{"compound": "zinc-blende gallium(III) arsenide", "space_group": "F-43m", "system": "complex of a substitutional O impurity at the As site and a substitutional B impurity at the Ga site (O_As–B_Ga), charge 0, spin 1/2, about C3v symmetry, nucleus: B with 3 As at 2.06 Å, part of the defect and with the most spin", "method": "PBEsol on HSE06 geometries", "remark": "this charge is never the stable one", "isotropic ¹¹B hyperfine coupling a [MHz]": 74.5, "axial ¹¹B hyperfine coupling b (A∥ = a + 2b) [MHz]": 22.9, "quadrupole coupling eQVzz/h of ¹¹B [MHz]": 0.70, "net spin on the atom (in its Voronoi cell) [electrons]": 0.438}
{"compound": "F penetration TS at IrSi(011) (Si-terminated)", "system": "b < a < c, 1.3 × 10¹⁴ cm⁻² F, between the most stable sites down to 2.15 Å and from 2.15 to 4.3 Å below the surface", "method": "rev-vdW-DF2", "remark": "a whole plane shifted sideways, so it may depend on the slab's size", "height of F above the clean surface's top atoms [Å]": -2.86, "distance from F to the nearest Si [Å]": 1.71, "Bader charge of F [e]": -0.86}
{"compound": "transition state for diffusion of O into the N-terminated ε-TaN(10-11) surface", "system": "O coverage 1.2 atoms/nm², between the most stable surface site and the most stable subsurface site up to 2.15 Å deep", "method": "rev-vdW-DF2", "largest displacement of a host atom [Å]": 0.32, "strain energy of the host lattice [eV]": 1.22}
{"compound": "amorphous indium-gallium oxide (3:1 In:Ga)", "system": "O atom (bonded to 2 In and 1 Ga; 3.62 Å from the defect) at interstitial H (charge -1; as H on metal; nearest metals In at 1.7 Å, In at 2.0 Å, In at 3.0 Å, In at 3.3 Å and In at 3.4 Å)", "method": "HSE06 on r²SCAN geometries", "remark": "such values missed their lab check; a learned potential made the glass; usually not the lowest form at this charge", "quadrupole coupling C_Q of ¹⁷O [MHz]": 5.52}
{"compound": "hafnium dioxide (HfO2)", "space_group": "Pca21", "system": "(100) surface plane, polar orthorhombic structure, axes b < c < a, 15.7 Å slab, cut between atomic planes 0.17 Å apart, with O outermost on both sides, reconstructed in a cell of 7.13 × 7.13 Å", "method": "r2SCAN", "remark": "may depend on the slab's thickness; not fully relaxed; may be a surface state", "depth of the highest filled level below the vacuum level (the lower of its 2 distinct values) [eV]": 7.60, "depth of the highest filled level below the vacuum level (the higher of its 2 distinct values) [eV]": 7.68}
{"compound": "clean Cu2O(111) surface", "system": "N atom (in C8H21N2Si; bonded to H, C and Si; donating an H bond to O) of reacted SiH2(NHtBu)2 (split into C8H21N2Si (on Cu and O) and OH (with O from the slab, with no bond to the surface)), adsorbed at an areal density of 0.81/nm²", "method": "PBEsol ΔSCF on r²SCAN+rVV10 geometries", "remark": "its lab check passed, but had no case like this; another termination may be more stable; the surface is metastable, as it has a lower form; includes a rearrangement of the slab; other products may be lower", "core-level N 1s binding energy (from the vacuum level of the adsorbate-free surface, calibrated to one measured line) [eV]": 403.57}
{"compound": "CO adsorbed on GaN(10-10), with one NH2 on each top Ga and one H on each top N", "system": "coverage 1.01 per nm², reacted: CH2NO (with NH2 from the surface, on Ga)", "method": "HSE06-D3//r²SCAN+rVV10", "remark": "not checked against measurements; other products may be lower", "reactive adsorption energy from the gas (negative if exothermic) [eV]": -0.58}
{"compound": "2H-aluminium nitride", "system": "complex of a substitutional Ti impurity at the Al site and a substitutional Li impurity at the Al site (Ti_Al–Li_Al), charge -2, spin 1/2, about Cs symmetry, nucleus: N with 3 Al at 1.86 to 1.87 Å and 1 Ti at 2.16 Å, 2.16 Å from the atom with the most spin", "method": "HSE06", "net p spin on the atom (in its PAW sphere) [electrons]": 0.001}
{"compound": "antiferrodistortive strontium titanium oxide", "system": "substitutional Co impurity at the Ti site (Co_Ti), overall spin moment 4 μB when the defect charge is -1, 3 μB when it is -2", "method": "HSE06", "remark": "depends on the cell's size; may include a distortion of the host itself; such values missed their lab check", "emission width at 0 K (hole capture at charge -2) [eV]": 0.52}
{"compound": "pristine (10-10)-oriented slab of wurtzite-phase ZnO", "system": "surface Zn atom (bonded to 3 O, and to C of the adsorbate; level with the adsorbate-free surface's top heavy atom) beside the adsorbed product of the step AlMe3 → AlMe2* + Me*, adsorbed at an areal density of 0.75/nm²", "method": "PBEsol ΔSCF on r²SCAN+rVV10 geometries", "remark": "its lab check passed, but had no case like this; its calibration, in a metal, may not carry over; the product may have lower forms", "core-level Zn 2p3/2 binding energy (from the vacuum level of the adsorbate-free surface, calibrated to one measured line) [eV]": 1026.86}
{"compound": "vapor-phase ligand metathesis of ZnCl2 with SiH(CH3)3 giving ZnHCl and SiCl(CH3)3", "method": "CCSD(T)//ωB97X-D3(BJ)", "remark": "not checked against measurements; its basis overbinds saddles with such heavy atoms, so the barrier is probably too low", "activation enthalpy at 298 K (from separated reactants, singlet path) [kJ/mol]": 76.7}
{"compound": "amorphous gallium-zinc oxide (5:1 Ga:Zn)", "system": "Ga atom (with a share of the trapped electrons; neighbours O at 1.89, 1.95, 2.01 and 2.06 Å; nearest metal Ga at 2.48 Å; 1.63 Å from the defect) at an O vacancy with one H 2.9 Å away (charge -1; as H on metal; the missing O was bonded to 3 Ga; the metals nearest to the vacant site are Ga at 1.6 Å, Ga at 1.6 Å, Ga at 2.1 Å, Ga at 3.4 Å and Ga at 3.4 Å)", "method": "r²SCAN ΔSCF", "remark": "not checked against measurements; a learned potential made the glass; metals trap two of the electrons; without the cell's charged background, about 0.2 eV higher per unit of positive charge", "core-level Ga 2p binding-energy shift (relative to its element's mean in the defect-free film) [eV]": -0.71}
{"compound": "diamond (111) face with all top-layer carbon atoms singly terminated by hydrogen", "system": "gain peak (mostly the bend of CH bonded to three C) in the infrared difference spectrum (after less before, reacting groups only, field normal to the surface, 20 cm-1 line width) of the step C-H* + MoO2Cl2 → C-MoO2Cl* + HCl, 0.9 nm² per periodic cell", "method": "r²SCAN+rVV10", "remark": "not checked against measurements; the product may have lower forms", "infrared intensity gained (per cell, as that of one line of the same height) [km/mol]": 1.5}
{"compound": "Ru(10-10) with 6.5 Cl/nm² on the terrace", "system": "etch step *RuO2 + *Cl → RuO2Cl(g) (the Ru is an adatom, and takes Cl from the terrace), 0.92 nm² slab cell", "method": "rev-vdW-DF2//r²SCAN+rVV10", "remark": "not checked against measurements; its electronic state is in doubt; r2SCAN+rVV10's magnetism here may be an artefact", "activation barrier [eV]": 0.44, "reverse barrier (from the adsorbed products) [eV]": 0.22}
{"compound": "In2O3 (amorphous)", "system": "reaction In-O + H2 → In-H + H-O of one molecule with one In-O bond, at one representative 2.24 Å In–O bond, attacked In coordinated by 6 O, leaving O by 4 In at 97°, 99° and 111° to that bond", "method": "transition-state theory on r²SCAN+rVV10", "remark": "not checked against measurements; a learned potential made the glass; reducing the cations instead may be far more favourable; no tunnelling or back reaction", "log10 of the prefactor in s⁻¹ (including the zero-point term, 25 °C)": 13.5, "log10 of the prefactor in s⁻¹ (including the zero-point term, 400 °C)": 13.2, "log10 of the prefactor in s⁻¹ (including the zero-point term, 900 °C)": 13.1}
{"compound": "formation of [TaO(C2H4NO2)(OH)3]⁻ and 2 H2O from [TaO(OH)4(H2O)]⁻ and C2H5NO2 in water", "system": "ligand, in any protonation state: acetohydroxamate", "method": "ωB97M-V/SMD//B3LYP-D4 with 12 explicit outer waters plus a DLPNO-CCSD(T) correction found without them", "remark": "not checked against measurements, and ωB97M-V/SMD's mean absolute error on binding constants is 2.5 log units", "log10 of the equilibrium constant at 25 °C": 7.5}
{"compound": "h-BN", "space_group": "P63/mmc", "system": "Be on B's site next to Be on B's site, at the measured lattice, charge +1, spin 3/2, about C1 symmetry, nucleus: N with 2 B at 1.46 Å and 1 Be at 1.67 Å, 2.55 Å from the atom with the most spin", "method": "r²SCAN on HSE06 geometries", "quadrupole coupling eQVzz/h of ¹⁴N [MHz]": 3.49, "net spin on the atom (in its Voronoi cell) [electrons]": 0.529}
{"compound": "amorphous SiO2 with 4.1 OH per nm²", "system": "band of the antisymmetric Si-C stretch of CH3 bonded to Si (mixed with the skeletal bend at Si bonded to two C, Cl and O; one mode per cell) at the reacting site after the step O-H* + SiMe3Cl → O-SiMe2Cl* + CH4, 1.5 nm² cell", "method": "r²SCAN+rVV10", "remark": "not checked against measurements; one small patch, and a learned potential made the glass; the product may have lower forms", "infrared intensity (per cell, field normal to the surface) [km/mol]": 2.6}
{"compound": "CH3CH2OH(ads) on Ir(111) with an initial acetylacetonate coverage of 3.1 per nm²", "system": "1.61 nm² cell, acac: acetylacetonate", "method": "rev-vdW-DF2", "remark": "the layer has a lower arrangement that the search missed; the search may have missed a lower arrangement of the layer", "net Bader charge on the adsorbate [e]": 0.09, "work function change on adsorption [eV]": -0.03, "highest harmonic wavenumber of the adsorbate [cm-1]": 3212}
{"compound": "the reaction CH2CHCH* → CHCHCH* + H* on Al-terminated Ni2Al3(10-11)", "method": "rev-vdW-DF2", "remark": "this method missed its lab check", "activation barrier from the adsorbed reactant [eV]": 1.10}
{"compound": "Si on Ge's site in free-standing monolayer GeSe (puckered)", "method": "HSE06", "remark": "a lower bound, as the guest's own compounds aren't counted; not checked against measurements", "formation energy when neutral (Ge-rich, with Si from diamond-structure Si) [eV]": 0.49, "formation energy when neutral (Se-rich, with Si from diamond-structure Si) [eV]": 0.13}
{"compound": "oxygen vacancy with H added, close to the interface between Al2O3 and In-terminated InAs(001)", "system": "0.4 Å into the amorphous Al2O3 from interface 1, the upper cation-terminated (001) face of InAs against Al2O3", "method": "HISS", "remark": "one site in one model; the passivant doesn't stay bonded at the defect; includes a wider rearrangement of the stack; its depth differs with its charge; the same calculation in HSE06 missed its lab check", "transition level above valence band of InAs (+3/+1) [eV]": 0.28}
{"compound": "α-Al2O3(0001) (hydroxylated, bridging OH: 15.3 nm⁻²)", "system": "band of the bend of OH bonded to two Al (mixed with the Al-O stretch of OH bonded to two Al; the 3rd highest in wavenumber of 4 such; 2 modes per cell) at the reacting site after the step O-H* + Hf(MeCp)2Me(OMe) → O-Hf(MeCp)2(OMe)* + CH4, 1.4 nm² per periodic cell", "method": "PBEsol", "remark": "not checked against measurements; the product may have lower forms; less sure, as it couples to atoms that were held; rough, from few k-points", "infrared intensity (per cell, summed over both in-plane directions) [km/mol]": 450}
{"compound": "tantalum heminitride (Ta2N)", "space_group": "P-3m1", "system": "free-standing 3.92 nm thick (0001) film, 24-atomic-layer slab, both surfaces Ta-terminated, unrelaxed spacing of 1.26 Å to the subsurface N layer, T = 300 K, transport along [1-100]", "method": "RPBE on rescaled r²SCAN geometries", "remark": "not checked against measurements", "ballistic conductance per width (Fermi level shifted by -0.2 eV) [G₀/nm]": 28.7, "ballistic conductance per width (Fermi level shifted by -0.1 eV) [G₀/nm]": 24.8, "ballistic conductance per width (Fermi level shifted by +0.1 eV) [G₀/nm]": 28.7, "ballistic conductance per width (Fermi level shifted by +0.2 eV) [G₀/nm]": 29.2}